formula & symmetry & case & theory & remark & result \\
\hline
shorted capacitor of tetragonal (P42/nmc) HfO2 (100) between RuAl(110) electrodes & - & 8 cation planes thick, clamped to the polar phase's lattice, pseudocubic indices, fourfold axis in the plane along the polar phase's long axis, CsCl-type RuAl strained to fit the film, abrupt single-domain model & LDA on r2SCAN+rVV10 geometries & not checked against measurements; the film's middle turned polar & relative energy E$_{rel}$ (reference: same electrode/film/electrode stack with a polar film) 14 meV per formula unit \\
a Si vacancy near the interface of Si4O5N2 on Si(001) & - & 5.1 Å into the Si from interface 1, at a site bonded to 4 Si & HSE06 & one site in one model; one charge is only metastable; this method missed its lab check; includes rebonding & vertical trap level E$_{T}$ − E$_{V}$(Si) for charge -1 → -2 1.65 eV; energy gained by relaxing the defect in charge state -2 from the geometry of charge state -1 0.40 eV; vertical trap level E$_{T}$ − E$_{V}$(Si) for charge -2 → -1 0.91 eV; energy gained by relaxing the defect in charge state -1 from the geometry of charge state -2 0.34 eV; configuration-coordinate difference ΔQ between the -1 and -2 charge states 4.6 amu^½ Å \\
otherwise clean InAs(110) surface & - & reaction AsH3(g) + CH3* → AsH2* + CH4(g) (exchange with a surface group; the molecule's H atom bonds to the surface group's C atom, and the rest of the molecule stays on the surface) at a surface In atom, with an H-terminated As neighbour, 1.57 nm² supercell & HSE06-D3(BJ)//r2SCAN+rVV10 & not checked against measurements & transition-state energy relative to the adsorbed state 0.94 eV; E$_{TS}$ − E(separated reactants) 0.12 eV; reverse barrier from the adsorbed products 1.65 eV \\
carbon interstitial in an asymmetric Σ27 CSL boundary of fcc iridium, misorientation angle 35.4°, boundary planes (1 -4 1)/(-11 -4 5) & - & site no. 47 of 148 in order of increasing energy from a machine-learning potential, 1.06 solutes per nm² & r2SCAN + Landauer transport & this method missed its lab check on pure metals' clean boundaries & added area-specific resistance vs. the undoped boundary 0.059 fΩ m²; specific resistance 0.681 fΩ m²; mean reflection coefficient for electrons arriving from the (1 -4 1) grain 58.5 %; mean reflection coefficient for electrons arriving from the (-11 -4 5) grain 57.7 %; Landauer G/A 0.8531 ×10¹⁵ S/m² \\
InAlP2 (P-4m2) with Si on 12.5% of the Al sites (1.4×10²¹ cm⁻³) & - & ordered alloy, periodic array of neutral dopants, at the undoped r2SCAN lattice, no spin-orbit coupling & LAK on r2SCAN geometries & not checked against measurements & energy shift of the top of the valence band on doping, with the cores of the host atoms lined up -0.053 eV; spectral weight retained by the valence band edge 99 %; Si share of the VB edge 0.7 %; VBM exchange splitting ΔE$_{ex}$ (minority − majority) 0.001 eV; CBM energy of the doped crystal relative to the pristine CBM, after alignment at the host cores -0.091 eV; fraction of spectral weight preserved at the conduction band edge 96 % \\
hexagonal NbSi$_{2}$ & No. 180 & Mn$_{Si}$ & optB86b-vdW on r2SCAN geometries & not checked against measurements & solution energy of Mn relative to bulk Mn and bulk Si 1.46 eV \\
layered hexagonal phase of AlN containing zinc at 25% and molybdenum at 8.33% of the cation sites, constrained to stay flat & - & no applied stress, one SQS realization with cell contents Al$_{32}$Zn$_{12}$Mo$_{4}$N$_{48}$ & r²SCAN & not checked against measurements; an electronic state is unsure; a structure has almost no gap, so the k-mesh may be too coarse; a structure wasn't relaxed in its final electronic state & energy relative to the wurtzite phase 209.5 meV per formula unit \\
β-Si$_{3}$N$_{4}$(0001) with NH$_{2}$ and NH coverages of 6.0 and 6.0 nm⁻² & - & etch step (*N)2(*NH)SiCl + HF(g) + H2O(g) → (*N)2(*NH)SiF + HCl(g) + H2O(g) (HF replacing Cl, with H2O as the proton's relay), lateral cell size: 1.50 nm² & HSE06-D3(BJ)//r2SCAN+rVV10 with a CCSD(T) cluster correction & r2SCAN+rVV10 missed its lab check on barriers; a higher saddle may lie on the way & intrinsic activation barrier (referenced to the adsorbed reactants) 2.25 eV \\
cubic C & No. 227 & Be$_{C}$, charge state +1, 3 unpaired electrons, free-carrier scattering neglected & r2SCAN + T-matrix and Boltzmann transport & this method missed its lab check on dopants that give free carriers; leaves out scattering by the defect's spin or reorientation & κ$_{ph}$ (T = 300 K, n$_{def}$ = 1 × 10¹⁷ cm⁻³) 2330 W/(m·K); phononic thermal conductivity at room temperature with 1 × 10¹⁸ defects per cubic centimeter 2250 W/(m·K); κ$_{lat}$(300 K) at a defect concentration of 1×10¹⁹ cm⁻³ 1760 W/(m·K); lattice thermal conductivity at room temperature for a defect concentration of 1 × 10²⁰ cm⁻³ 872 W/(m·K); lattice thermal conductivity at room temperature for a defect concentration of 1 × 10²¹ cm⁻³ 338 W/(m·K) \\
diffusion of the pair of substitutional S and a vacancy on Si sites along the coincidence interface of C54 TiSi2(001) with bcc Ta(110) & - & matched at 6:15 surface cells, rotated by 10.7°, Ta strained by 1.6% and 0.2%, with a the shortest axis and c the longest & RPBE & the same calculation in r2SCAN missed its lab check; an idealized interface & migration energy barrier in the [110] direction 2.55 eV; E$_{a}$ for in-plane migration perpendicular to [110] 2.55 eV; excess migration barrier over bulk for the easiest direction 1.67 eV; migration barrier in the easiest direction minus the bulk's, plus the segregation energy -0.28 eV \\
amorphous 10:1:1 indium-gallium-zinc oxide & - & O atom (of a hydroxyl; neighbours In at 2.15 Å (which has 5 O), In at 2.16 Å (5 O), In at 2.33 Å (6 O); H at 0.968 Å; 0.97 Å from the defect) at interstitial H (charge +1; as a hydroxyl; nearest metals In at 2.7 Å, In at 2.7 Å, In at 2.9 Å, Zn at 3.1 Å and In at 3.1 Å) & LAK with a full core hole on r2SCAN geometries & such values missed their lab check; a learned potential made the glass & O K-edge absorption onset shift relative to the same atom without the defect 2.27 eV; O K-edge absorption centroid shift relative to the same atom without the defect 0.92 eV \\
4H-SiC(0001), with one OH on each top Si atom & - & ordered monolayer of the silanetriol C11H26O4Si (O-H* + R-Si(OH)3 → O-Si(OH)2R* + H2O, R = 11-hydroxyundecyl), 3.49 molecules per nm², 2 per cell & r2SCAN+rVV10 on rev-vdW-DF2 geometries & this kind of calculation missed its lab check; on the hexagonally stacked one of this polytype's two terraces; such changes were mostly too negative; the silanes aren't cross-linked; the uncoated slab has two close forms, which differ in work function & work function shift relative to the uncoated surface, from the vacuum potential step in the absence of band bending 1.37 eV \\